{"compound": "GaZnRhCr", "space_group": "F-43m", "method": "r2SCAN meta-GGA", "elastic constant C11 [GPa]": 197, "elastic constant C12 [GPa]": 136, "elastic constant C44 [GPa]": 118}
{"compound": "Ca2Au3Al4Si2", "space_group": "Cmmm", "method": "r2SCAN meta-GGA", "elastic constant C44 [GPa]": 45.1, "elastic constant C55 [GPa]": 43.5, "elastic constant C66 [GPa]": 57.0}
{"compound": "Fe2ZnCuBa2F14", "space_group": "C2/c", "method": "r2SCAN+U", "elastic constant C11 [GPa]": 81.4, "elastic constant C12 [GPa]": 55.6, "elastic constant C13 [GPa]": 30.0, "elastic constant C22 [GPa]": 111, "elastic constant C23 [GPa]": 43.5, "elastic constant C33 [GPa]": 116}
{"compound": "Cu2PdY3", "space_group": "P4/mmm", "method": "r2SCAN meta-GGA", "elastic constant C11 [GPa]": 131, "elastic constant C12 [GPa]": 57.4, "elastic constant C13 [GPa]": 56.9, "elastic constant C33 [GPa]": 127, "elastic constant C44 [GPa]": 34.4, "elastic constant C66 [GPa]": 37.0}
{"compound": "Ti4MnS8", "space_group": "C2/m", "method": "r2SCAN meta-GGA", "elastic constant C46 [GPa]": -7.6}
{"compound": "Cu2Si", "space_group": "Cmmm", "method": "r2SCAN meta-GGA", "elastic constant C44 [GPa]": 25.4, "elastic constant C55 [GPa]": 47.6, "elastic constant C66 [GPa]": 54.6}
{"compound": "Au3ZrTe4", "space_group": "P-43m", "method": "r2SCAN+rVV10", "elastic constant C11 [GPa]": 55.3, "elastic constant C12 [GPa]": 21.4, "elastic constant C44 [GPa]": 16.0}
{"compound": "In2Ba7Se6F8", "space_group": "C2/m", "method": "r2SCAN meta-GGA", "elastic constant C11 [GPa]": 72.1, "elastic constant C12 [GPa]": 29.5, "elastic constant C13 [GPa]": 24.0, "elastic constant C22 [GPa]": 89.1, "elastic constant C23 [GPa]": 26.9, "elastic constant C33 [GPa]": 62.1}
{"compound": "Sc4Mo2Ga3C3", "space_group": "C2/c", "method": "r2SCAN meta-GGA", "elastic constant C44 [GPa]": 82.8, "elastic constant C55 [GPa]": 83.9, "elastic constant C66 [GPa]": 81.9, "elastic constant C15 [GPa]": -0.8, "elastic constant C25 [GPa]": 5.4, "elastic constant C35 [GPa]": -0.1}
{"compound": "ScGeSi", "space_group": "Cmcm", "method": "r2SCAN meta-GGA", "elastic constant C44 [GPa]": 73.4, "elastic constant C55 [GPa]": 99.7, "elastic constant C66 [GPa]": 68.5}
{"compound": "AlMnSr2O6", "space_group": "Fm-3m", "method": "r2SCAN+U", "elastic constant C11 [GPa]": 312, "elastic constant C12 [GPa]": 114, "elastic constant C44 [GPa]": 120}
{"compound": "Pr8B7Cl7", "space_group": "P-1", "method": "r2SCAN meta-GGA", "elastic constant C45 [GPa]": 0.0, "elastic constant C46 [GPa]": 0.0, "elastic constant C56 [GPa]": -3.6}
{"compound": "Mo4WTa", "space_group": "Cmmm", "method": "r2SCAN meta-GGA", "elastic constant C11 [GPa]": 427, "elastic constant C12 [GPa]": 167, "elastic constant C13 [GPa]": 221, "elastic constant C22 [GPa]": 480, "elastic constant C23 [GPa]": 166, "elastic constant C33 [GPa]": 428}
{"compound": "V2MnS6", "space_group": "C2/m", "method": "r2SCAN+rVV10", "elastic constant C46 [GPa]": 23.7}
{"compound": "Hf4CN3", "space_group": "R-3m", "method": "r2SCAN meta-GGA", "elastic constant C11 [GPa]": 504, "elastic constant C12 [GPa]": 150, "elastic constant C13 [GPa]": 163, "elastic constant C33 [GPa]": 480, "elastic constant C44 [GPa]": 200, "elastic constant C14 [GPa]": -31.6}
{"compound": "GaZn11Sc", "space_group": "C2/m", "method": "r2SCAN meta-GGA", "elastic constant C11 [GPa]": 137, "elastic constant C12 [GPa]": 59.7, "elastic constant C13 [GPa]": 66.4, "elastic constant C22 [GPa]": 167, "elastic constant C23 [GPa]": 66.8, "elastic constant C33 [GPa]": 163}
{"compound": "VInSe3", "space_group": "P2_1/m", "method": "r2SCAN meta-GGA", "elastic constant C46 [GPa]": 7.0}
{"compound": "Fe3O10P2", "space_group": "P2_1/c", "method": "r2SCAN+U", "elastic constant C46 [GPa]": 2.9}
{"compound": "NiFeB", "space_group": "Ima2", "method": "r2SCAN meta-GGA", "elastic constant C44 [GPa]": 100, "elastic constant C55 [GPa]": 144, "elastic constant C66 [GPa]": 119}
{"compound": "SnZnCu2S4", "space_group": "I-4", "method": "r2SCAN meta-GGA", "elastic constant C16 [GPa]": -0.3}
{"compound": "Zn2BO4H", "space_group": "P2_1", "method": "r2SCAN meta-GGA", "elastic constant C11 [GPa]": 55.0, "elastic constant C12 [GPa]": 31.1, "elastic constant C13 [GPa]": 19.2, "elastic constant C22 [GPa]": 137, "elastic constant C23 [GPa]": 10.1, "elastic constant C33 [GPa]": 44.2}
{"compound": "Gd2Si2O7", "space_group": "P21/c", "method": "r2SCAN meta-GGA", "elastic constant C46 [GPa]": -32.3}
{"compound": "TiCrIn2F8", "space_group": "P-1", "method": "r2SCAN+U+rVV10", "elastic constant C44 [GPa]": 23.4, "elastic constant C55 [GPa]": 54.2, "elastic constant C66 [GPa]": 27.1, "elastic constant C14 [GPa]": -1.4, "elastic constant C15 [GPa]": -2.5, "elastic constant C16 [GPa]": 3.0}
{"compound": "β-CaP2O6", "method": "r2SCAN meta-GGA", "elastic constant C46 [GPa]": -0.9}
{"compound": "In2ZnRh3", "space_group": "P4/mmm", "method": "r2SCAN meta-GGA", "elastic constant C11 [GPa]": 259, "elastic constant C12 [GPa]": 138, "elastic constant C13 [GPa]": 140, "elastic constant C33 [GPa]": 267, "elastic constant C44 [GPa]": 93.1, "elastic constant C66 [GPa]": 96.5}
{"compound": "HfAg2Ba2Se5", "space_group": "C2/m", "method": "r2SCAN+rVV10", "elastic constant C44 [GPa]": 36.6, "elastic constant C55 [GPa]": 29.3, "elastic constant C66 [GPa]": 28.5, "elastic constant C15 [GPa]": -4.7, "elastic constant C25 [GPa]": -3.0, "elastic constant C35 [GPa]": 9.7}
{"compound": "TiMnSm2O6", "space_group": "P2_1/c", "method": "r2SCAN+U", "elastic constant C46 [GPa]": -0.1}
{"compound": "La2Pd2Ga3", "space_group": "C2/m", "method": "r2SCAN meta-GGA", "elastic constant C44 [GPa]": 46.1, "elastic constant C55 [GPa]": 28.5, "elastic constant C66 [GPa]": 24.2, "elastic constant C15 [GPa]": 15.4, "elastic constant C25 [GPa]": -15.6, "elastic constant C35 [GPa]": 5.3}
{"compound": "Zr2CN", "space_group": "C2/c", "method": "r2SCAN meta-GGA", "elastic constant C11 [GPa]": 491, "elastic constant C12 [GPa]": 142, "elastic constant C13 [GPa]": 112, "elastic constant C22 [GPa]": 490, "elastic constant C23 [GPa]": 115, "elastic constant C33 [GPa]": 506}
{"compound": "Rh3Zr2Y", "space_group": "P4/mmm", "method": "r2SCAN meta-GGA", "elastic constant C11 [GPa]": 172, "elastic constant C12 [GPa]": 133, "elastic constant C13 [GPa]": 109, "elastic constant C33 [GPa]": 186, "elastic constant C44 [GPa]": 36.9, "elastic constant C66 [GPa]": 42.7}
{"compound": "IrRh2Ta", "space_group": "P4/mmm", "method": "r2SCAN meta-GGA", "elastic constant C11 [GPa]": 491, "elastic constant C12 [GPa]": 230, "elastic constant C13 [GPa]": 209, "elastic constant C33 [GPa]": 493, "elastic constant C44 [GPa]": 223, "elastic constant C66 [GPa]": 231}
{"compound": "Nb2Ta2Ti", "space_group": "C2/m", "method": "r2SCAN meta-GGA", "elastic constant C44 [GPa]": 41.0, "elastic constant C55 [GPa]": 50.1, "elastic constant C66 [GPa]": 31.3, "elastic constant C15 [GPa]": -0.9, "elastic constant C25 [GPa]": -5.1, "elastic constant C35 [GPa]": -5.7}